Calculated properties

[MS1] orthorhombic Ag1 Cu4 Mg3 Zn1 (Fmm2) (remark: doubtful: it includes the strain energy of another functional's geometry): ΔHf = -0.07 eV per atom
[DD-r2SCANH] trigonal Ca4 Nb1 O9 Ta1 (P3c1): calculated min. direct gap = 6.886 eV
[rVV10] monoclinic Cu3 Ni1 Pt2 (C2/m): N(E) within ~0.2 eV of EF = 0.598 states/eV per atom
[vdW-DF] tetragonal B5 Bi2 P1 Sb2 (I-4m2): volume = 18.9 Å^3/atom
[MACE-MPA-0 (machine-learned potential)] rhombohedral Ga3 Ge1 Ni4 (R3): ΔHf = -0.38 eV per atom
[mBJ] tetragonal Ca3 Ge1 O5 (I4/mcm): CBM effective mass = 0.57 m₀
[r2SCAN-L] Ca3CdO (Pm-3m): ΔHf = -1.37 eV per atom
[GGA-PBEsol] Co2NiGa (P4/mmm): ΔHf = -0.14 eV per atom
[MACE-MPA-0 (machine-learned potential)] tetragonal Fe3 Pd1 Pt1 (I4mm) (remark: without LO-TO splitting): highest phonon wavenumber at q = 0 (without LO–TO splitting) = 234 cm-1
[SevenNet-0 (machine-learned potential)] rhombohedral ordered Ba0.5Sr0.5SnCl6 (R-3m) (remark: without LO-TO splitting): highest phonon wavenumber at q = 0 (without LO–TO splitting) = 302 cm-1
[HSE] rhombohedral Cu3 S3 Te1 V1 (R3m): volume = 21.6 Å^3/atom
[GGA-PBEsol] orthorhombic C1 La4 S1 Se1 (Imma): D_calc = 5.740 g/cm³, average distance from each atom to its closest neighbor = 2.735 Å, a = 7.922 Å, lattice constant b = 11.60 Å, length of lattice vector c = 8.544 Å, d_avg (La site to first-shell neighbours) = 2.835 Å
[HSE] trigonal Ba1 Eu1 Ir1 Zn6 (P3m1): N(E) within ~0.2 eV of EF = 0.413 states/eV per atom, spin polarization around the Fermi energy = 4.72 %, maximum spin magnetic moment on a single atom = 6.998 μ_B
[r²SCAN] Nb2NiPt (P2/m), +1.5% biaxial strain in the (001) plane, other dimensions held: N(E) within ~0.2 eV of EF = 0.973 states/eV per atom, ΔE vs. the undeformed cell = 10.01 meV/atom, average in-plane stress (tensile positive) = 7.100 GPa
[HSE06+D3(BJ)] triclinic C14H16Cl2N2O6 (P-1): calculated band gap = 2.47 eV
[TASK] monoclinic Se4 Te1 Zn1 (P2/c): calculated band gap = 0.00 eV
[r2SCAN+rVV10] hexagonal Au3 Ca1 Ni2 (P6/mmm): ΔHf = -0.22 eV per atom
[GGA-PBEsol] hexagonal As1 Lu2 Te1 (P63/mmc): ΔHf = -1.41 eV per atom
[r²SCAN] L12 VRh3, ε_biax = +1.6% in the (001) plane, all other strains zero (remark: doubtful: the average over energy may be far from the value at the Fermi level itself, and can even change the other way): N(E) within ~0.2 eV of EF = 0.585 states/eV per atom
[HSE] orthorhombic ordered Sn0.5Ge0.5InP2 (Fmm2), +3% biaxial strain parallel to (001): calculated band gap = 0.00 eV
[r²SCAN] tetragonal Cu1 Fe3 Pt12 (P4/mmm) (remark: not the ground state): elastic constant C13 = 206.3 GPa, elastic constant C33 = 329.4 GPa, elastic constant C44 = 112.1 GPa, maximum spin magnetic moment on a single atom = 3.576 μ_B, Hill-averaged Poisson ratio = 0.339, polycrystalline longitudinal sound velocity = 4.472 km s⁻¹
[LDA] cubic Li1 Lu1 Ni1 Si1 (F-43m): wavenumber of the lowest-lying optical phonon at the Brillouin zone centre (negative if imaginary) = 192.1 cm-1
[PET-OMat-S (machine-learned potential)] Pb2Cd2SnSe5 (R-3m), R-3m order with 0% unlike pairs: volume = 27.0 Å^3/atom
[r²SCAN] cubic Al2 La6 N1 O1 (Fm-3m) (remark: doubtful): N(E) within ~0.2 eV of EF = 0.407 states/eV per atom
[GGA-PBEsol] tetragonal Co6 Mg1 Sc1 Ti4 (I4/mmm), 15 GPa: relative change in volume ΔV/V0 = -8.063 %
[SevenNet-0 (machine-learned potential)] CaPdAg (Imma): incompressibility = 76 GPa
[GGA-PBEsol] hexagonal Ta4 Ti3 (P6/mmm): volume = 17.0 Å^3/atom
[HSE] orthorhombic Cu3 Ta13 (Amm2), lattice parameters set to Cu3Mo13 values: N(E) within ~0.4 eV of EF = 0.612 states/eV per atom
[MACE-MPA-0 (machine-learned potential)] rhombohedral Ga1 N1 Zr6 (R-3) (remark: without LO-TO splitting): highest phonon wavenumber at q = 0 (without LO–TO splitting) = 457 cm-1
[GGA-PBEsol] monoclinic ordered Sc2Si0.5Ge0.5S (P2/m): volume = 18.5 Å^3/atom
[GGA-PBEsol] trigonal C6 Nb1 Si3 Ti2 (P3m1): ΔHf = -0.01 eV per atom
[r²SCAN] Cs2RuCl5Br (I4mm), +1.5% uniaxial strain along [100]: magnetic moment = 0.22 μB/atom